| formula | symmetry | system | theory | remark | result |
|---|---|---|---|---|---|
| HfZr3Ti3Tl | P3m1 | - | DFT-PBEsol | - | electronic density of states near the Fermi level (within about 0.4 eV) 1.171 states/eV per atom |
| V$_{3}$Mo$_{3}$Sn$_{2}$ | R-3 | - | hybrid DFT (HSE06) | - | electronic density of states near the Fermi level (within about 0.4 eV) 0.389 states/eV per atom |
| In2SnGeGa2Te6 | Amm2 | - | DFT-PBEsol | - | electronic density of states near the Fermi level (within about 0.4 eV) 0.416 states/eV per atom |
| TiWCo5IrAl4 | Pmmm | - | optPBE-vdW | - | electronic density of states near the Fermi level (within about 0.4 eV) 0.626 states/eV per atom; near-E$_{F}$ spin polarization 4.84 %; maximum local spin moment 0.801 μB |
| NbMoSi2C4 | P3m1 | P3m1 order with 40% unlike pairs | DFT (r2SCAN) | - | electronic density of states near the Fermi level (within about 0.4 eV) 0.441 states/eV per atom |
| CrAu$_{2}$ | Pnma | - | hybrid DFT (HSE06) | - | electronic density of states near the Fermi level (within about 0.4 eV) 0.341 states/eV per atom; maximum local spin moment 4.105 μB |
| BaAgNiAl5 | C2/m | - | DFT-PBEsol | - | electronic density of states near the Fermi level (within about 0.4 eV) 0.324 states/eV per atom |
| MnSn6 | Cmcm | - | DFT (r2SCAN) | - | electronic density of states near the Fermi level (within about 0.4 eV) 0.530 states/eV per atom; near-E$_{F}$ spin polarization -6.79 %; maximum local spin moment 3.895 μB |
| Ta$_{2}$Nb$_{4}$As$_{3}$Bi$_{3}$ | Cm | - | DFT (r2SCAN) | - | electronic density of states near the Fermi level (within about 0.4 eV) 0.407 states/eV per atom |
| La$_{2}$YNi$_{9}$ | R-3m | +3.38% shear strain between [0001] and [1-100] | vdW-DF-C09 | - | electronic density of states near the Fermi level (within about 0.4 eV) 1.000 states/eV per atom |
| GeSi3C3Sn | P3m1 | -3% uniaxial strain along [0001], other dimensions held | PBEsol+SOC | - | electronic density of states near the Fermi level (within about 0.4 eV) 0.113 states/eV per atom |
| La$_{3}$Ir$_{7}$Pd$_{2}$ | R-3m | - | SG4 | - | electronic density of states near the Fermi level (within about 0.4 eV) 0.831 states/eV per atom |
| Cu4Ag2PdIn3Sn2 | Pm | +1% uniaxial strain along [001] | DFT-PBEsol | - | electronic density of states near the Fermi level (within about 0.4 eV) 0.357 states/eV per atom; strain energy per atom 0.121 meV atom⁻¹; uniaxial normal stress (compression negative) 0.396 GPa |
| Mg2Si | Pnma | at 8 GPa | r²SCAN+rVV10 | - | electronic density of states near the Fermi level (within about 0.4 eV) 0.152 states/eV per atom |
| Cu$_{6}$SnTeS$_{8}$ | F-43m | - | DFT (r2SCAN) | - | electronic density of states near the Fermi level (within about 0.4 eV) 0.559 states/eV per atom |
| CoPd$_{2}$ | Immm | spins 90° spiral | DFT-PBEsol | - | electronic density of states near the Fermi level (within about 0.4 eV) 1.284 states/eV per atom; maximum local spin moment 1.990 μB |
| Mo$_{4}$SnSTe$_{9}$ | Cm | - | hybrid DFT (HSE06) | - | electronic density of states near the Fermi level (within about 0.4 eV) 0.218 states/eV per atom |
| VMo3S7Se | Cm | -3% uniaxial strain along [001] | GFN1-xTB (tight binding) | - | electronic density of states near the Fermi level (within about 0.4 eV) 0.552 states/eV per atom |
| Ni$_{8}$AgAu$_{3}$ | P-6m2 | - | DFT (r2SCAN) | - | electronic density of states near the Fermi level (within about 0.4 eV) 1.169 states/eV per atom; near-E$_{F}$ spin polarization -70.38 %; maximum local spin moment 0.762 μB |
| Sr$_{2}$La$_{2}$CuW$_{2}$O$_{12}$ | R-3m | - | DFT (r2SCAN) | - | electronic density of states near the Fermi level (within about 0.4 eV) 0.141 states/eV per atom; near-E$_{F}$ spin polarization -99.94 %; maximum local spin moment 0.673 μB |
| HfZr3STe7 | P3m1 | -1.6% biaxial strain in the (0001) plane | optB88-vdW | - | electronic density of states near the Fermi level (within about 0.4 eV) 0.321 states/eV per atom |
| Ni9GeSb2 | P4/mmm | - | hybrid DFT (HSE06) | - | electronic density of states near the Fermi level (within about 0.4 eV) 0.430 states/eV per atom |
| MnPd$_{4}$Au | P-1 | - | HSE12s | - | electronic density of states near the Fermi level (within about 0.4 eV) 0.391 states/eV per atom; maximum local spin moment 4.579 μB |
| Ir2Pd2CoNi3Si4 | Amm2 | - | hybrid DFT (HSE06) | - | electronic density of states near the Fermi level (within about 0.4 eV) 0.338 states/eV per atom |
| α-Ti$_{3}$C$_{2}$Si | - | at 1.5 GPa | DFT (r2SCAN) | - | electronic density of states near the Fermi level (within about 0.4 eV) 0.299 states/eV per atom |
| GeSi$_{12}$C | R3m | +1.5% biaxial strain in the (0001) plane, other dimensions held | DFT-PBEsol | - | electronic density of states near the Fermi level (within about 0.4 eV) 0.069 states/eV per atom; strain energy per atom 5.845 meV atom⁻¹; average in-plane normal stress (+ tensile, − compressive) 3.261 GPa |
| HfScIr2 | P4/mmm | - | hybrid DFT (HSE06) | - | electronic density of states near the Fermi level (within about 0.4 eV) 0.579 states/eV per atom |
| YRu$_{4}$Si$_{6}$ | I-42m | - | DFT (r2SCAN) | - | electronic density of states near the Fermi level (within about 0.4 eV) 0.354 states/eV per atom |
| Ni$_{3}$In$_{2}$Bi | P6/mmm | P6/mmm order with 33% unlike pairs | DFT (LDA) | doubtful: a label or description may not fit the structure that was computed | electronic density of states near the Fermi level (within about 0.4 eV) 0.507 states/eV per atom |
| Au$_{2}$Cu$_{2}$SnBi | Fmm2 | - | DFT-PBEsol | - | electronic density of states near the Fermi level (within about 0.4 eV) 0.336 states/eV per atom |
| Pd2AuCuSn4 | P-3m1 | - | hybrid DFT (HSE06) | - | electronic density of states near the Fermi level (within about 0.4 eV) 0.270 states/eV per atom |
| C$_{2}$H$_{6}$Te$_{6}$ | P2$_{1}$/c | - | DFT (LDA) | - | electronic density of states near the Fermi level (within about 0.4 eV) 0.226 states/eV per atom |